crystal & system & functional & remark & result \\
\hline
glassy TeO$_{2}$ & reaction Te-O + NH3 → Te-NH2 + H-O of one molecule with one Te-O bond, in the final state of the reaction at Te in 4-fold O coordination, cleaving a typical 1.99 Å bond to O that linked 2 Te at an angle of 123° & r2SCAN+rVV10 & a learned potential made the glass; other bonds change too; the attacked bond doesn't fully break & Bader atomic charge Q of the attacked tellurium centre 2.25 e; Bader effective charge of the departing O atom -1.27 e; net Bader charge on the reacting molecule's N -1.32 e; partial charge (Bader) on the transferred H 0.65 e \\
amorphous In-Ga-Zn oxide (In:Ga:Zn = 2:1:3) & O atom (bonded to 3 In and 1 Zn; 2.98 Å from the defect) at an O vacancy holding one H (charge -1; as H on metal; the missing O was bonded to 3 In and 1 Zn; nearest metals In at 2.0 Å, Zn at 2.4 Å, In at 2.4 Å, In at 2.5 Å and Zn at 2.9 Å) & LAK on r2SCAN geometries & such values missed their lab check; a learned potential made the glass; metals trap two of the electrons, and in HSE06 such forms are almost never as stable as charge +1; includes a lasting rearrangement of the glass & ¹⁷O NMR quadrupolar coupling parameter C_Q 1.64 MHz \\